First-principles data

When an isolated pair of neutral O and Pb atoms (lowest electronic state found, spin-unrestricted) is calculated with scalar-relativistic PBE0 (remark: unlike r2SCAN's), the net number of unpaired spins (1.1 Å apart) is 0.00.
When Mg on Ti's site in rutile TiO2 in P42/mnm (with the pure elements as reservoirs) is calculated with DFT-HSE06 (remark: a hybrid suits this metal reservoir poorly; not checked against measurements), the formation energy with Fermi level in mid gap is 3.62 eV, the most stable charge with Fermi level in mid gap is -2 e, the formation energy with Fermi level at valence band top (charge 0) is 6.11 eV and the formation energy with Fermi level at valence band top (charge -2) is 7.03 eV.
We ran DFT-r2SCAN on cleavage fracture on a (111) plane decorated with Mg_Si substitutional defects in silicon in Fd-3m, #227 (1.95 Mg atoms/nm² (1 per 4 primitive surface cells), charge-neutral supercell, cleaved between atomic layers 2.36 Å apart) (remark: on a k-mesh that may miss the band edges) and found that its calculated band gap (at a rigid opening of 2.2 Å) is 0.00 eV.
When an adlayer of (CH3)3CN on Si-terminated TaSi2(10-12) (2.04 nm² cell) is calculated with r²SCAN+rVV10//rev-vdW-DF2 (remark: not checked against measurements), the mean formation energy per adsorbate (3.9 per nm², against CH4(g), NH3(g) and H2(g)) is 2.46 eV.
When ZnO (wurtzite), Mg content 16.7% of cation sites ((0001) film, biaxial strain ε = +1%, one quasi-random cation arrangement in a Zn40Mg8O48 cell) is calculated with r²SCAN+rVV10, the volume per cation site is 23.63 Å³, the c/a ratio is 1.569, the mean internal parameter u is 0.3868 and the mean in-plane stress (positive if tensile) is 2.1 GPa.
When V_O + H near the HfO2/Si(001) interface (0.3 Å into the amorphous HfO2 from interface 1, the upper (001) face of Si against HfO2) is calculated with TASK (remark: one site in one model; the passivant doesn't stay bonded at the defect; its depth differs with its charge; the same calculation in HSE06 missed its lab check), the transition level above valence band of Si (+1/-1) is 0.96 eV.
We ran transition-state theory on r²SCAN+rVV10 on the reaction N-H* + SiCl4 → N-SiCl3* + HCl (first ligand exchange) on α-cristobalite SiO2(101) surface with 4.9 NH2/nm² (1.63 nm² supercell) (remark: this method missed its lab check on barriers; the surface is metastable, as it has a lower form) and found that its log10 of the rate of crossing the barrier in s⁻¹ (from the gas at 1 Torr, per free site, 100 °C) is 1.9, its log10 of the rate of crossing the barrier in s⁻¹ (from the gas at 1 Torr, per free site, 200 °C) is 1.6, its log10 of the rate of crossing the barrier in s⁻¹ (from the gas at 1 Torr, per free site, 300 °C) is 1.5, its log10 of the rate of crossing the barrier in s⁻¹ (from the gas at 1 Torr, per free site, 400 °C) is 1.4, its log10 of the rate constant of crossing the barrier in s⁻¹ (from the adsorbed state, 100 °C) is 9.6 and its log10 of the rate constant of crossing the barrier in s⁻¹ (from the adsorbed state, 200 °C) is 10.3.
When atomic O adsorbed on Ru/Si-terminated CsCl-type RuSi(110) precovered with 13.4 O per nm² (surface cell area 0.97 nm²) is calculated with RPBE//rev-vdW-DF2 (remark: the same calculation in rev-vdW-DF2 missed its lab check on clean surfaces; the surface itself rearranges; the layer rearranges into a lower form than its reference; may include a further rebuilding of the surface), the formation energy (against H2O(g) and H2(g)) is 0.24 eV and the change in adsorption energy from the clean surface (positive if weaker) is -0.03 eV.
When the (N_As–Vac_Ga) defect complex in gallium(III) arsenide (charge -1, spin 1, about Cs symmetry, nucleus: As with 4 Ga at 2.45 to 2.48 Å, 4.08 Å from the atom with the most spin, mean of 2 alike) is calculated with DFT-HSE06 (remark: the isotropic part lacks core polarization; in a test radical the isotropic part was over 25% off the all-electron value), the isotropic ⁷⁵As hyperfine coupling a is 10.0 MHz and the axial ⁷⁵As hyperfine coupling b (A∥ = a + 2b) is 8.66 MHz.
We ran r²SCAN+rVV10 on the initially clean wurtzite ZnO(10-10) surface after adsorption of 0.7 HCl molecules per nm² (1.34 nm² surface cell) (remark: from a provisional projection) and found that its mean ICOHP of the intact back bonds to O before the modification (surface Zn bonded to 1 Cl of the added atoms) is -2.41 eV and its mean ICOHP of the intact back bonds to O after the modification (surface Zn bonded to 1 Cl of the added atoms) is -1.94 eV.
We ran PBEsol + Boltzmann transport with a constant mean free path on Ir3Si (iridium silicide) in I4/mcm, #140 (r2SCAN lattice parameters and atomic positions) (remark: the same calculation in r2SCAN missed its lab check; the mean Hall coefficient's sign depends on the scattering that is assumed) and found that its ordinary weak-field Hall coefficient at 295 K (negative if electron-like) (field along a) is 0.783 ×10⁻¹⁰ m³/C, its ordinary weak-field Hall coefficient at 295 K (negative if electron-like) (field along c) is 1.93 ×10⁻¹⁰ m³/C and its ordinary weak-field Hall coefficient at 295 K (negative if electron-like) (averaged over directions) is 1.17 ×10⁻¹⁰ m³/C.
We ran ωB97X-D3(BJ) on gaseous IrO2I (name: iododioxoiridium) and found that its harmonic wavenumber (mode 1 of 6 in ascending order) is 150 cm-1, its harmonic wavenumber (mode 2 of 6 in ascending order) is 207 cm-1, its harmonic wavenumber (mode 3 of 6 in ascending order) is 220 cm-1, its harmonic wavenumber (mode 4 of 6 in ascending order) is 290 cm-1, its harmonic wavenumber (mode 5 of 6 in ascending order) is 1045 cm-1 and its harmonic wavenumber (mode 6 of 6 in ascending order) is 1099 cm-1.
When an O atom (bonded to 2 In, 1 Ga and 1 Zn; to 2 In and 1 Ga without the defect; 2.76 Å from the defect) at an O vacancy (charge 0; the missing O was bonded to 3 In and 1 Zn; nearest metals In at 1.8 Å, Zn at 1.8 Å, In at 2.5 Å, In at 3.1 Å and Zn at 3.6 Å) in amorphous In-Ga-Zn oxide (In:Ga:Zn = 4:2:3) is calculated with DFT-r2SCAN (remark: not checked against measurements; a learned potential made the glass; with the core hole its sign may differ), the initial-state O 1s binding-energy shift (relative to its element's mean in the defect-free film) is 0.46 eV and the initial-state O 1s binding-energy shift (relative to the same atom without the defect) is 0.32 eV.
We ran HSE06 on r²SCAN geometries on an O atom (bonded to 2 Ga and 1 Zn at 1.85 to 2.06 Å) in amorphous In-Ga-Zn oxide (In:Ga:Zn = 1:1:2) (defect-free, quenched sample 3) (remark: such values missed their lab check; a learned potential made the glass) and found that its quadrupole coupling C_Q of ¹⁷O is 1.81 MHz.
When a C atom (bonded to 2 H, O and C) of gaseous ethanol (EtOH) (free gas-phase molecule) is calculated with r²SCAN on r²SCAN+rVV10 geometries, the Bader charge of C (ground state) is 0.55 e and the Bader charge of C (with the core hole, counting its charge) is -0.56 e.
When the B step (close-packed, with a triangular microfacet) on the (111) surface of NiSi2 (fluorite structure, unreconstructed, terrace ending in a whole Si-Ni-Si layer, one layer high, from the vicinal (553) surface with terraces 14.3 Å wide, third lowest-energy edge termination in PBEsol at midway chemical potentials, whose least coordinated atom is Si with 4 neighbours, with 1 more Si atom per period than the crystal and its terraces would have, for the Ni atom with 6 neighbours within 2.80 Å) is calculated with DFT-PBEsol, the outward displacement from the bulk site (normal to the vicinal surface) is -0.16 Å, the mean change in its bond lengths from the bulk is -2.0 % and the centre of its occupied d states (relative to the Fermi level) is -2.93 eV.
When BaZnSn intermetallic in P63/mmc, #194 (r2SCAN lattice parameters and atomic positions) is calculated with r²SCAN + SOC, the ballistic conductance per area (across the (0001) plane) is 0.0495 ×10¹⁵ S/m², the ballistic conductance per area (across the (10-10) plane) is 0.0885 ×10¹⁵ S/m², the ballistic conductance per area (across the (11-20) plane) is 0.0889 ×10¹⁵ S/m² and the ballistic conductance per area (across the (10-11) plane) is 0.0844 ×10¹⁵ S/m².
When monolayer SnSe in the SnS structure (at +2% strain along the zigzag axis with the other axis held, uniform polarization reversal at fixed lattice, s is the path length over all atoms) is calculated with r²SCAN+rVV10 (remark: not checked against measurements), the energy relative to the start at s = 0.1 Å is 8.7 meV per 4-atom cell, the energy relative to the start at s = 0.19 Å is 27.9 meV per 4-atom cell, the energy relative to the start at s = 0.3 Å is 48.9 meV per 4-atom cell, the energy relative to the start at s = 0.42 Å is 60.4 meV per 4-atom cell and the energy relative to the start at s = 0.52 Å is 61.1 meV per 4-atom cell.
When dissociative electron capture by gaseous CH2FI to give CHFI⁻ and atomic hydrogen is calculated with CCSD(T)//ωB97X-D3(BJ) (remark: not checked against measurements), the thermochemical threshold energy at 0 K is 2.63 eV.
We ran rev-vdW-DF2//r²SCAN+rVV10 on the reaction MoOF3* + H2 → MoHF3(OH)* on β-Si3N4(0001) with 6.0 OH and 6.0 NH per nm², carrying the product of O-H* + MoOF4 → O-MoOF3* + HF (1.50 nm² supercell) (remark: not checked against measurements; the precursor's own reaction is doubtful; the slab has a lower form) and found that its activation barrier (from the adsorbed state) is 2.15 eV, its transition-state energy (relative to the separated reactants) is 2.05 eV and its reaction energy (from the separated reactants to the adsorbed products, with the surface annealed) is 1.10 eV.
We ran rev-vdW-DF2 on Ti interstitial inside the layer of free-standing monolayer 1T-HfS2 (remark: depends on the cell's size; a carrier spreads over the cell; the same atoms are lower as another defect; not checked against measurements) and found that its formation energy when neutral (from hcp Ti) is 1.47 eV.
We ran transition-state theory on rev-vdW-DF2//r²SCAN+rVV10 on the reaction OH* + FC6H4NH2 → C6H5FN* + H2O on amorphous Al2O3 with 7.2 OH per nm² (1.11 nm² cell, gas at 10 Pa) (remark: this method missed its lab check on sticking probabilities; one patch of a glass that a learned potential made; the slab has a lower form) and found that its log10 of the net rate per site in s⁻¹, ignoring competing reactions (150 °C) is -4.4, its log10 of the net rate per site in s⁻¹, ignoring competing reactions (250 °C) is -3.7, its log10 of the net rate per site in s⁻¹, ignoring competing reactions (350 °C) is -3.4 and its log10 of the net rate per site in s⁻¹, ignoring competing reactions (450 °C) is -3.2.
We ran PBEsol + harmonic transition-state theory on rescaled r²SCAN geometries and vibrations on O migration by the interstitial mechanism in Ta2N in P-31m (in the slowest direction, along [001]) (remark: not checked against measurements) and found that its log10 of the diffusivity in m²/s (100 °C) is -35.5, its log10 of the diffusivity in m²/s (400 °C) is -22.4, its log10 of the diffusivity in m²/s (800 °C) is -16.3, its activation energy of diffusion (Arrhenius slope at 400 °C) is 2.18 eV and its log10 of the diffusion prefactor D0 in m²/s (400 °C) is -6.1.
We ran detailed balance with unit sticking on r²SCAN+rVV10//rev-vdW-DF2 on NbBr4 adsorbed on Si-terminated NbSi2(10-12) (remark: the same calculation in rev-vdW-DF2 missed its lab check on binding energies) and found that its log10 of the desorption rate constant in s⁻¹ (200 °C) is -15.8, its log10 of the desorption rate constant in s⁻¹ (300 °C) is -9.9 and its log10 of the desorption rate constant in s⁻¹ (400 °C) is -5.7.